Calculated properties

Formula	Symmetry	Case	Functional	Computed band gap [eV]
As3 S2	C2/m	-	HSE06+D3(BJ)	0.0
Zr4Ag3	I4/mmm	(100) surface, 8.4 Å film	DFT-HSE06	0.0